With DFT (r2SCAN), we obtain for Ba2RhPdSn4 (#38) (at a pressure of 3 GPa) a density of electronic states g(E) within roughly 0.2 eV on either side of the Fermi level of 0.422 states/eV per atom.
With rev-vdW-DF2, we obtain for HfTaSnSe6 (#8) (at a pressure of 4.5 GPa) an average volume per atom of 22.3 Å³/atom.
With PET-OMat-S (machine-learned potential), we obtain for Nb5CuAl4 (#123) an average volume per atom of 16.6 Å³/atom.
With r2SCAN+rVV10, we obtain for Sr2FeMoSe6 (#225) a density of electronic states g(E) within roughly 0.2 eV on either side of the Fermi level of 0.698 states/eV per atom, a spin polarization near the Fermi level of 9.62 % and a maximum local spin moment of 3.382 μ_B.